Computed values

HSE06 hybrid DFT run on C4TaTi3 (Pm-3m), neutral native carbon interstitial (C(i)), 32-site supercell finished: electronic DOS in a window of about ±0.4 eV centered on the Fermi energy = 0.197 states/eV per atom
SevenNet-l3i5 (machine-learned potential) run on Ni3Ag5 (Cmmm) finished: elastic Debye temperature θ_D = 264.1 K
r2SCAN+D3(BJ)-ATM run on TiNb4 (C2/m), (110) surface, 13.0 Å film finished: E_surf = 2.72 J m⁻²
N12 run on HgMg2Te5Zn2 (Imm2) finished: theoretical width of the largest electronic gap close to E_F = 0.907 eV, theoretical E_gap (HOMO-LUMO) = 0.907 eV
PBEsol+DMFT run on NiPdSn2 (P-3m1), (10-10) facet, 3.5 Å slab finished: largest persistent d-electron local moment in the paramagnet = 0.140 Bohr magnetons, largest instantaneous d-shell moment m_inst = 0.969 Bohr magnetons, quasiparticle mass enhancement = 1.235
DFT (PBEsol) run on La2Pt3Sn (P63/mmc), Al substituting for Sn, 1 in 6 finished: substitution energy = -0.06 eV
r2SCAN+D3(BJ)-ATM run on Rh5V3 (Amm2), neutral vanadium vacancy (Vac(V)) (site 2 of 3), 32-site supercell finished: spin polarization ratio near the Fermi energy = 7.34 %, largest single-site spin moment (m_max) = 1.620 Bohr magnetons
DFT (PBEsol) run on dysprosium aluminate perovskite, (001) facet, 5.2 Å slab finished: E_surf = 1.44 J m⁻²
r2SCAN+rVV10 run on Al4Ga3N7 (C2/m), neutral gallium vacancy (VGa) (site 2 of 2), 42-atom cell, chemical potentials of the pure elements (remark: doubtful: it includes the strain energy of another functional's geometry) finished: energy of formation = 5.33 eV
vdW-DF3-opt2 run on Al3Hf2Ni (R-3m) finished: electronic DOS in a window of about ±0.4 eV centered on the Fermi energy = 0.809 states/eV per atom
PET-OMAD-S (machine-learned potential) run on S8SnTi2W (C2/m), neutral native tungsten interstitial (W(i)), 36-atom cell, chemical potentials of the pure elements finished: energy of formation = 0.91 eV
OFR2 run on Ba2H6Os (Fm-3m), (111) facet, 13.8 Å slab finished: E_surf = 0.45 J m⁻²